Calculated properties

Crystal; Case; Method; Remark; EB(Al 2p3/2) (adsorbate-free surface E_vac = 0, calibrated to one experimental line) [eV]
pristine surface of amorphous Al2O3; "surface Al atom (bonded to 4 O; 2.4 Å below the adsorbate-free surface's top heavy atom) beside reacted InMe3 (split into C2H6In (on O) and CH3 (on Al)), adsorption density 0.90 nm⁻²"; HSE06 ΔSCF on r2SCAN+rVV10 geometries; "its lab check passed, but had no case like this; one small patch, and a learned potential made the glass; its calibration, in a metal, may not carry over; other products may be lower"; 80.31
clean AlN(10-10) surface; "surface Al atom (bonded to 3 N, and to Ru of the adsorbate; 0.3 Å above the adsorbate-free surface's top heavy atom) beside intact adsorbed Ru(EtCp)2, adsorption density 0.59 nm⁻²"; PBEsol ΔSCF on r2SCAN+rVV10 geometries; "its lab check passed, but had no case like this; partly dissociated, with a bond stretched by over 18%; its calibration, in a metal, may not carry over"; 77.70